DFT results

Crystal & System & Theory & Remark & Shortest edge of the pseudocubic cell [Å] & Middle edge of the pseudocubic cell [Å] & Longest edge of the pseudocubic cell [Å] \\
\hline
antipolar orthorhombic (Pbca) Hf0.5Zr0.5O2 with Mg on 6.25% of the cation sites and Ta on 12.5% of the cation sites & stress-free, one quasi-random Hf13Zr13Ta4Mg2O64 cell & r2SCAN+rVV10 & not checked against measurements & 4.986 & 5.045 & 5.214 \\